Calculated properties

formula, symmetry, system, experiment, functional, remark, electron effective mass m* [m_0]
TlAsP₂O₆, #4, -, -, GGA-PBEsol, doubtful, 4.44
HgCsN₃O₆, #146, "(0001) biaxial strain, ε = -4.5%", -, TASK, -, 0.41
AuRbCs₄O₂Se, #123, -, -, GGA-PBEsol, doubtful, 0.54
C₁₂H₂₄N₂S₂, #2, P = 3 GPa, -, DFT-LDA, -, 3.18
Mo₂SnHfO₁₀, #2, -, -, r²SCAN+D3(BJ), -, 1.74
Zn₂CdMgS₄, #160, "(0001) biaxial strain, ε = +1.5%", -, r²SCAN, -, 0.20
cesium hexafluorostannate (Cs₂SnF₆), #225, -, -, DFT-LDA, -, 0.68
MgTa2O6, P42/mnm, +3% uniaxial strain along [110], -, r²SCAN, -, 1.75
BiCd₂SbO₆, #148, -, -, GGA-PBEsol, -, 0.33
C6H7FO3, P1, at 2 GPa, -, r²SCAN+D3(BJ), -, 2.09
CuLiPb₂S₂F₂, #115, -, -, GGA-PBEsol, -, 0.44
boron phosphide (BP), #194, "(0001) biaxial strain, ε = -0.75%", "unstrained BP (zincblende, F-43m): electron mass = 0.67 m_e (300 K)", r²SCAN+rVV10, -, 0.42